Computed values

formula & symmetry & case & method & result \\
\hline
InRbTe$_{2}$ & I4/mcm & - & r2SCAN+rVV10 & ρ 5.27 g cm⁻³; ΔE vs. competing phases -85 meV/atom; E$_{coh}$ per atom 3.02 eV/atom \\
Ti27N28 & P-3m1 & - & DFT (r2SCAN) & shear modulus G 198 GPa; Young's modulus E 485 GPa \\
MoTaNaO$_{6}$ & Cc & - & hybrid DFT (HSE06) & calculated minimum direct band gap 3.59 eV; ρ 5.11 g cm⁻³ \\
Zn2ScTe4 & C2/m & (001) surface & r2SCAN+rVV10 & E$_{surf}$ 0.26 J/m² \\